Computed values

- antifluorite Li2Te (Fm-3m, No. 225), at p = 4.5 GPa: GW (G0W0@PBE) calculated band-gap energy 3.39 eV